Computed values

According to AM05, a neutral H interstitial in Cu (space group Fm-3m) (27-atom cell) has a DOS near EF (about ±0.4 eV) of 0.283 states/eV per atom.
At the r2SCAN+D4 level, In2GaAlAs2P2 (space group Pmm2) shows a Debye temperature from elastic constants of 332.5 K.
According to PET-MAD-S 1.6 (machine-learned potential), Ge3Sn3P8 (space group P-6) has an elastic tensor component C44 of 14.40 GPa and a maximum zone-centre vibrational frequency of the computational cell of 423.4 cm^-1.
At the optB88-vdW level, Ti substituting for W (next to 2 Ge and 8 Si) in W2MoGe2Si4 (space group Fmm2) (1 in 6) shows a DOS near EF (about ±0.4 eV) of 0.245 states/eV per atom.
At the r2SCAN level, the (1 1 0) surface of Ca-Au-Cd compound CaAu2Cd (space group Fm-3m) (4.9 Å film) (remark: doubtful) shows a DOS near EF (about ±0.2 eV) of 0.340 states/eV per atom.
At the RPBE level, tellurium replacing iodine in CsICl2 (space group R-3m) (1 in 8) shows a total spin moment ms of the cell of 0.999 μB and a max. atomic spin moment ms of 0.391 μB.
According to rev-vdW-DF2, a 2D form of GeSb2SeTe3 (space group R3m) (2 layers) has a mean distance to the closest neighbouring atom of 2.935 angstrom, a thickness excluding van der Waals radii of 24.72 angstrom and an average layer spacing d_avg of 13.71 angstrom.
At the PBE level, a neutral tin vacancy (next to 2 S and 4 Se) in a sheet of TaSn2S3Se3 (27-atom cell) (remark: doubtful) shows a work function φ of 6.02 eV.
According to PBE+D2, iodine replacing chlorine in a sheet of ZrNCl (1 in 8) (remark: doubtful) has an E_vac − E_VBM of 6.37 eV.
According to PBE, the (0 1 0) surface of WMoGeSi3 (space group Amm2) (9.2 Å film) has a work function φ of 4.31 eV.
At the PBEsol level, a neutral niobium vacancy (6-fold site) in Ta2NbN3 (tantalum niobium nitride) (space group P3) (36-atom cell, from the pure elements) shows a defect formation energy of 4.16 eV.
At the LDA level, the (001) surface of ZnAl2 (space group Immm) (16.9 Å film) shows a work function φ of 4.07 eV.
At the HSE06@PBE level, a sheet of InGaSeTe (space group R3m) (3 layers) (remark: doubtful) shows an E_vac − E_VBM of 5.61 eV.
In the lab, SiO2 (amorphous) shows an ionisation energy of 9.4 eV. At the PBE level, the (0001) surface of low quartz (SiO2) (5.5 Å film) shows an E_vac − E_VBM of 8.29 eV.
According to PET-MAD-S 1.6 (machine-learned potential), Sn3PbGe4Si4 (space group P1) has a shear sound speed (polycrystalline) of 2.443 km s⁻¹ and a Debye temperature from elastic constants of 274.0 K.
At the SevenNet-0+D3(BJ) (machine-learned potential) level, In substituting for Sn in ZrSnS4 (space group P3m1) (1 in 4) shows an energy of substitution of 0.18 eV.